compound, symmetry, case, theory, remark, net magnetization [μB per atom], experimental value
Nb₂CoSb, No. 11, -, HSE, -, 0.50, -
CeAuOS, No. 67, strained +3.6% in shear between [010] and [001], OFR2, "doubtful: the cells may be in different spin or electronic states, so their differences needn't come from the stated change", 0.24, -
CuHgF5, C2/m, -, GGA-PBEsol, -, 0.15, -
CeZrSbO₆, No. 149, -, TASK, -, 0.11, -
L21 MnCo₂Al, -, "(110) plane strained biaxially by +1.6%, remaining dimensions unchanged", v2-sregTM, -, 1.00, unstrained MnCo2Al (Fm-3m): saturation moment per atom = 1 μB
VOCl, -, 2D slab, BLYP, -, 0.67, -
Mn2B3, Cmcm, spins alternating (001) planes, GGA-PBEsol, -, 0.00, -
Sr2CuWO6, C2/m, -, GGA-PBEsol, -, 0.10, -
Ti₇FeN₂, No. 225, -, r²SCAN, not the ground state, 0.19, -
PuNi3-type YNi₃, -, -, WC, -, 0.06, saturation moment per atom = 0.03 μB (magnetic measurement)
Zn₂GeVAs₄, No. 121, using the Zn₂GeSiAs₄ cell parameters, GGA-PBEsol, -, 0.12, -
Ba₂LaCoO₆, No. 225, -, GGA-PBEsol, -, 0.20, -
low-temperature orthorhombic La₂NiO₄, -, -, HSE, "doubtful: the run may have ended in a false, metastable or unconverged electronic or spin state", 0.08, -
NiMoF₆, No. 148, "under uniaxial strain of +2.4% in the [0001] direction, other dimensions fixed", LDA+U, -, 0.00, -
La2NiAlO6, R-3, spins alternating (10-10) planes, r²SCAN, -, 0.00, -
Co₂B, No. 140, uniaxial [110] strain of +0.5%, HSE12s, doubtful: the cell isn't fully relaxed, 1.19, "unstrained Co2B (Al2Cu type, I4/mcm): saturation moment per atom = 0.507 μB (bulk magnetic measurements)"
Co₂ScO₆, No. 162, using the Co₂BiO₆ cell parameters, GGA-PBEsol, -, 0.33, -
Sr₂Mn₄Si₃Ge, No. 38, 2 GPa, BEEF-vdW, -, 0.77, -
Co₃Ni, No. 123, -, HSE, -, 1.59, -
hexagonal Gd₂O₃, -, +1.5% biaxial strain parallel to (101̄0), optB86b-vdW+U+SOC, -, 2.78, -
UPd2Sn3, P6/mmm, -, GGA-PBEsol, not the ground state, 0.48, -
Fe₃CoPt₂Ni₂, No. 47, -, TM, -, 1.53, -
MnCo2Ge, Fm-3m, "+2% biaxial strain in the (111) plane, other dimensions held", TM, -, 1.25, unstrained MnCo2Ge (Fm-3m): saturation moment per atom = 1.28 μB
CsVSe2, C2/c, spins ferromagnetic, DFT-LDA, -, 0.11, -
1T-Li₂NiO₂, -, parallel spins, r²SCAN, -, 0.40, -
Fe₇Sn, No. 139, using the Fe₇Ge cell parameters, HSE, -, 2.44, -
UPtAs2, P4/nmm, -, SCAN+rVV10, -, 0.35, -
MnNiTe2O8, P-3m1, on the lattice of MnNiSe2O8, rev-vdW-DF2+U+SOC, -, 0.58, -
Co₃Pd₄Ni, No. 25, "under uniaxial strain of +1% in the [010] direction, other dimensions fixed", HSE, -, 1.08, -
AcFeO₆Cl, No. 149, -, MGGAC, -, 0.22, -
Sc₂Ru₃Co, No. 166, uniaxial [0001] strain of -1%, r²SCAN, -, 0.16, -
TiAlO₃, No. 62, uniaxial [010] strain of -1.5%, GGA-PBEsol, -, 0.20, -